PBE+D3 run on Mn4Nb2O9 in P-3c1 (remark: D3 may have made this false) finished: static permittivity = 24.8; vs experiment: static permittivity = 16 (at microwave frequency)